First-principles data

ωB97M-V//ωB97X-D3(BJ) run on the gas-phase dissociative ionization e⁻ + SiFI3 → SiFI2 + I⁺ + 2 e⁻ (remark: not checked against measurements) finished: thermodynamic threshold energy at 0 K = 13.29 eV
B2GP-PLYP-D3(BJ)//ωB97X-D3(BJ) run on the gas-phase dissociative ionization e⁻ + HNMe2 → NHMe + CH3⁺ + 2 e⁻, parent molecule: dimethylamine (remark: this method's mean absolute error is over its lab check's limit) finished: thermodynamic threshold energy at 0 K = 13.11 eV
ωB97M-V//ωB97X-D3(BJ) run on gaseous Ru(Me-amd)2(CO)⁻, rearranged, anion of: carbonylbis(N,N'-dimethylacetamidinato)ruthenium finished: spin degeneracy of the electronic ground state = 2
transition-state theory on rev-vdW-DF2//r2SCAN+rVV10 run on AlN(0001) with 3/4 ML NH2 and 1/4 ML NH3 on the top-layer Al atoms, reaction N-H* + MoOF4 → N-MoF4(OH)*, surface cell area 1.00 nm², p = 10 Pa (remark: this method missed its lab check on sticking probabilities; a lower path may exist; includes a surface proton's move; other bonds change too; the polar slab has an unscreened field; the product can fall back, so it assumes a further step that takes 1 s; with estimated vibrations) finished: log10 of the net rate per site in s⁻¹ at 150 °C, for this reaction in the absence of competing ones = -2.7, log10 of the net rate per site in s⁻¹ at 250 °C, for this reaction in the absence of competing ones = -4.7, log10 of the net rate per site in s⁻¹ at 350 °C, for this reaction in the absence of competing ones = -6.0, log10 of the net rate per site in s⁻¹ at 450 °C, for this reaction in the absence of competing ones = -6.9
HSE run on IGZO [P2/m, monoclinic], N_i, Ga and Zn ordered in rows, charge +2, spin 1/2, about Cs symmetry, nucleus: O with 1 N at 1.36 Å and 1 Ga at 1.95 Å, 1.36 Å from the atom with the most spin finished: l = 1 component of the spin population in the atom's PAW sphere = 0.083 electrons
ωB97M-V//ωB97X-D3(BJ) run on gas-phase dissociation HfF4(NCMe)⁺ (rearranged) → HfF3(NCMe)⁺ + F, NCMe: acetonitrile (remark: not checked against measurements) finished: dissociation energy (T = 0 K) = 1.23 eV
r²SCAN run on hcp Zr (11-21)[1-100] symmetric tilt grain boundary (remark: not checked against measurements) finished: energy per unit area to cleave the defect-free crystal along the boundary planes = 3.68 J m⁻²
r2SCAN-D4//ωB97X-D3(BJ) run on the gas-phase dissociative ionization e⁻ + CH3CHF → CHF + CH3⁺ + 2 e⁻, parent molecule: 1-fluoroethyl radical (remark: not checked against measurements) finished: thermodynamic threshold energy at 0 K = 14.03 eV
r2SCAN molecular dynamics run on Si(100)-(2×1):H with one H per dimer Si atom, one impact of a neutral 25 eV Ar atom, incident along the normal, on a line that passes 0.35 Å from H 1.4 Å above the top and 0.28 Å from Si at the top, slab at 0 K (remark: not checked against measurements; one trajectory, not a mean) finished: final translational energy E_f of scattered Ar = 0.80 eV, fraction of incident energy retained by the reflected Ar = 3.2 %, θ_out of reflected Ar w.r.t. the surface normal = 30 deg, Ar scattering angle on reflection (0 = undeflected) = 150 deg
LAK with a full core hole on r2SCAN geometries run on amorphous In-Ga-Zn-O (In:Ga:Zn = 2:2:1), O atom (of a hydroxyl; neighbours Ga at 1.99 Å (which has 4 O), In at 2.24 Å (6 O), In at 2.25 Å (6 O); H at 0.988 Å; 0.99 Å from the defect) at interstitial H (charge +1; as a hydroxyl; nearest metals In at 2.6 Å, Ga at 2.6 Å, In at 2.7 Å, Ga at 2.7 Å and Ga at 3.0 Å) (remark: such values missed their lab check; a learned potential made the glass) finished: ΔE_onset (O K-edge XAS, relative to the same atom without the defect) = 2.35 eV, centre-of-gravity shift of the O K-edge absorption spectrum with respect to the same atom in the defect-free cell = 0.92 eV
PBEsol on HSE06 geometries run on low quartz (silica), C_Si–Ga_Si, charge 0, spin 1/2, about C1 symmetry, nucleus: Ga with 4 O at 1.77 to 1.95 Å, part of the defect, 3.55 Å from the atom with the most spin finished: ⁶⁹Ga nuclear quadrupole coupling eQV_zz/h = 51.5 MHz, spin density integrated over the atom's Voronoi cell = 0.000 electrons
GGA-PBEsol run on nickel monoaluminide [Pm-3m, cubic], ledge along [011] on the (100) surface terminated by the Al layer, unreconstructed, one layer high, from the vicinal (6 -1 1) surface with terraces 12.2 Å wide, third lowest-energy edge termination in PBEsol at midway chemical potentials, whose least coordinated atom is Al with 4 neighbours, with 1 more Al atom per period than the crystal and its terraces would have, for the Al atom with 11 neighbours within 2.98 Å finished: outward displacement from the bulk position normal to the vicinal surface = -0.04 angstrom, average change from bulk in the lengths of bonds to neighboring atoms = -1.5 %